Within DFT (PBE), the (100) surface of ZrTiCoSi2 in I-4m2 (7.6 Å film) is found to have a surface energy per unit area of 1.76 J m⁻². Within MACE-MPA-0 (machine-learned potential), the Al2CS (11-20) surface in R3m, no. 160 (6.8 Å thin film) is found to have a surface energy per unit area of 0.98 J m⁻². the Ga3AsSb2 (110) surface in Cmc21, no. 36 (4.1 Å thin film) was studied in r2SCAN meta-GGA (remark: doubtful: it includes the strain energy of another functional's geometry), where its surface energy per unit area equals 0.44 J m⁻². The (110) surface of IrRhAl2 in P4/mmm (8.4 Å film) was studied in PET-OMat-S (machine-learned potential), where its surface energy per unit area equals 1.79 J m⁻². the Li2PdGa (110) surface in F-43m, no. 216 (6.4 Å thin film) was studied in DFT-LDA (remark: doubtful: it includes the strain energy of another functional's geometry), where its surface energy per unit area equals 1.11 J m⁻². the Ru2P (010) surface in Pnma, no. 62 (3.8 Å thin film) was studied in PET-OMAD-S (machine-learned potential), where its surface energy per unit area equals 2.37 J m⁻². the CaMgS2 (10-10) surface in R-3m, no. 166 (6.7 Å thin film) was studied in PBE+D3 (remark: doubtful: it includes the strain energy of another functional's geometry), where its surface energy per unit area equals 1.11 J m⁻². The (111) surface of Pd3In in Pm-3m (6.8 Å film) was studied in DFT-LDA, where its surface energy per unit area equals 1.50 J m⁻².